| crystal | symmetry | functional | density of states within about 0.4 eV of the Fermi energy [states/eV per atom] |
|---|---|---|---|
| Pd13W3 | Amm2 | TM | 0.788 |